First-principles data

Task: estimate the r²SCAN+U+rVV10 result for monoclinic MnFeCl4 (C2/m, monoclinic).
Answer: theoretical band gap E_g 2.6 eV

Task: estimate the HSE06 result for monoclinic Li2PbRuF8 (C2/m, monoclinic).
Answer: theoretical lowest direct bandgap 2.64 eV

Task: estimate the r²SCAN result for MnCuAuGa (F-43m).
Answer: per-atom electron population of the occupied Ga(4s) states 1.4, centre of gravity of the occupied Ga 4s states with respect to the Fermi energy -7.28 eV, per-atom electron population of the occupied Ga(4p) states 2.9 and centre of gravity of the occupied Ga 4p states with respect to the Fermi energy -3.92 eV

Q: What does r²SCAN give for rhombohedral Cu3Ag (R-3m, rhombohedral)?
A: The Cu 3d partial density of states at the Fermi level per eV per Cu atom is 0.094 and the Ag 4d partial density of states at the Fermi level per eV per Ag atom is 0.045.

Q: What does r²SCAN give for hexagonal BaAu2 (P6/mmm, hexagonal)?
A: The DOS at E_F is 0.29 per eV per atom.

Q: What does r²SCAN give for CsPd(SO4)2 (P-1)?
A: The nearest-neighbour S–O distance is 1.44 Å, the nearest-neighbour Pd–O distance is 1.97 Å and the nearest-neighbour Cs–O distance is 3.16 Å.

Q: What does r²SCAN give for orthorhombic YRhO3 (Cmcm, orthorhombic)?
A: The shear modulus is 98.2 GPa, the modulus of elasticity is 256 GPa, the lateral contraction ratio ν is 0.30, the theoretical density is 7.14 g/cm3, the modulus of hydrostatic compression is 214 GPa and the universal elastic anisotropy (A_U) is 0.59.

Q: What does r²SCAN give for monoclinic Am(IO3)3 (P2_1/c, monoclinic)?
A: The formation energy from the elements is -0.9 eV atom⁻¹.